Calculated properties

- Cu<sub>2</sub>CdSnTe<sub>4</sub> [I-4]: r2SCAN+SOC theoretical E<sub>g</sub> 0.00 eV
- FrK2NbO4 [I-42m], +4.5% shear strain between [110] and [001]: SCAN theoretical E<sub>g</sub> 4.09 eV